Within r²SCAN+U, orthorhombic NiAl₂O₄ (Imma, #74) is found to have a highest magnetic moment on any atom of 1.67 μ_B, a spontaneous magnetization of 0.00 T and a min(E_non-FM) − EFM of -7 meV per magnetic atom.